[r2SCAN+rVV10] Si in place of Al at the 180° domain wall on (10-10) in wurtzite AlN, the zigzag inversion boundary IDB*, charge +1, one defect per 93 Å² of wall: shortest Si bond length at the most stable site at the domain wall = 1.76 angstrom, Bader partial charge of the silicon atom at its most favorable site at the domain wall = 3.16 e, distance from Si to its nearest bonded neighbour in the preferred domain = 1.77 angstrom, Bader charge on Si in the energetically favored domain = 3.15 e
[HISS] interstitial H in amorphous InGaZnO4 (cooled at 270 K/ps), 168-atom sample no. 6, Fermi level at the conduction band minimum, against ½H2 (remark: a learned potential made the glass; the activation energy is too high, to judge by measurements): sum of the lowest formation energy and the long-range migration barrier, charge +1 = 0.41 eV
[ωB97M-V//ωB97X-D3(BJ)] gas-phase dissociative ionization e⁻ + AlMe3(NCMe) → AlMe3 + MeCN⁺ + 2 e⁻, NCMe: acetonitrile (remark: not checked against measurements): thermodynamic threshold (T = 0 K) = 12.57 eV
[rev-vdW-DF2] the reaction CH2CCH2* → CH2C* + CH2* on Si-terminated tetragonal WSi2(112) (remark: this method missed its lab check; the surface itself rearranges): energy barrier for the surface reaction from the adsorbed initial state = 0.67 eV, apparent activation energy relative to the gas-phase reactant = -1.34 eV
[r²SCAN] zinc-blende InP (F-43m), O on P's site, net spin 0 μB at charge +1 and 1 μB at charge 0 (remark: this method missed its lab check): donor level (0/+) above Ev = 0.87 eV, donor level (0/+) below Ec = 0.16 eV
[r2SCAN on r2SCAN+rVV10 geometries] organosilicate glass (SiCOH) with CH3/Si = 2/3 (Si27C18O45H54 model), reaction Si-O + CH3OH → Si-OCH3 + H-O of one molecule with one Si-O bond, one site chosen for a low-lying TS, d(Si–O) = 1.63 Å, ∠Si–O–Si = 134°, 4 O on the attacked Si, 2 Si on the leaving O (remark: the same calculation in r2SCAN+rVV10 missed its lab check on reaction energies; the glass is a bond-switching model): ΔE_rxn (vs. free molecule + empty glass, negative = favourable) = -0.19 eV
[HSE06] LaAuAl3 (I4mm), r2SCAN structure: ballistic conductance per unit area across the (001) plane = 0.309 ×10¹⁵ S/m², ballistic conductance per unit area across the (100) plane = 0.344 ×10¹⁵ S/m², ballistic conductance per unit area across the (110) plane = 0.319 ×10¹⁵ S/m², ballistic conductance per unit area across the (101) plane = 0.346 ×10¹⁵ S/m², ballistic conductance per unit area across the (111) plane = 0.324 ×10¹⁵ S/m²
[HSE06 on r2SCAN+rVV10 geometries] tetragonal P42/nmc phase of ZrO2 with La (12.5% of cation sites) and Ge (6.25% of cation sites), charge-balanced by vacancies on 3.12% of the O sublattice, stress-free, Zr26La4Ge2O62 SQS supercell, one configuration (remark: not checked against measurements; the polar phase is strongly distorted; a more distorted form of the stress-free polar phase is lower; the tetragonal cell is distorted, and is tetragonal only on average): energy of the highest filled state with respect to the polar Pca2_1 phase's, with the anions as the alignment reference = -0.06 eV, conduction-band offset relative to the polar Pca21 phase (anion-aligned) = 0.33 eV
[a collision-limit estimate on CCSD(T)//PBE0-D3(BJ)] gas-phase reaction ZrCl3(iPr-amd) → ZrCl3 + iPr-amd, iPr-amd: N,N'-diisopropylacetamidinato (remark: not checked against measurements): upper-bound log10 k(p→∞) at 200 °C, with k in s⁻¹ = -32.0, upper-bound log10 k(p→∞) at 300 °C, with k in s⁻¹ = -22.9, upper-bound log10 k(p→∞) at 400 °C, with k in s⁻¹ = -16.5
[r2SCAN+rVV10] HF-adsorbed α-quartz SiO2(0001) (2.8 molecules/nm², initially bare with Si–O–Si termination), removal of one surface atom as H2O(g), surface unit cell of 1.44 nm² (remark: not checked against measurements; a rebuilt layer, which a real surface needn't reach; an upper bound): E_removal (easiest site found, any ligands from the surface) = 1.75 eV
[r2SCAN+rVV10] slab model of the orthorhombic Pca21 HfO2 (001) surface (free-standing, 6 cation layers), polar c axis, F⁻ adsorption on the positive face and F-for-O substitution on the negative face, 1 of each per 26 Å² surface cell (remark: not checked against measurements; the k-mesh can miss a band edge): electron affinity of the P+ face measured from the bulk EC = 1.78 eV, bulk-based EA of the negatively polarized surface = 2.75 eV
[scalar-relativistic PBE0] neutral In atom interacting with a neutral Ta atom in vacuum, lowest-lying state found, measured from the free-atom dissociation limit (remark: not checked against measurements): pair interaction energy at an interatomic distance of 0.9 Å = 426.6 eV, pair interaction energy at an interatomic distance of 1 Å = 267.6 eV